Q: What does r2SCAN+rVV10 give for zinc germanium tungsten oxide glass (Ge/(Zn+Ge+W) = 0.3, W/(Zn+Ge+W) = 0.16) (remark: a learned potential made the glass)?
A: The mass density (ρ) is 5.444 g cm⁻³, the Young modulus is 70.0 GPa, the average cation coordination is 4.43, the mean bond length is 1.895 Å and the energy of formation from the elements is -1.81 eV/atom.

Task: estimate the r2SCAN+rVV10 result for Ge–Si–Te glass (20 at.% Ge, 6 at.% Si and 74 at.% Te) (remark: a learned potential made the glass).
Answer: mass density (ρ) 5.252 g cm⁻³, Young modulus 20.3 GPa, ⟨CN⟩ 2.56, mean bond length 2.662 Å and energy of formation from the elements 0.0612 eV/atom

Q: What does a learned potential give for aluminum silicon lanthanum oxide glass (Si/(Al+Si+La) = 0.32, La/(Al+Si+La) = 0.18)?
A: The mass density (ρ) is 3.406 g cm⁻³, the total atom concentration is 73.69 atoms/nm³ and the mean coordination of the cations is 4.697.

Task: estimate the a learned potential result for Si–Se–S glass (18 at.% Si, 14.8 at.% Se and 67.2 at.% S).
Answer: mass density (ρ) 2.079 g cm⁻³, total atom concentration 32.72 atoms/nm³ and ⟨r⟩ 2.371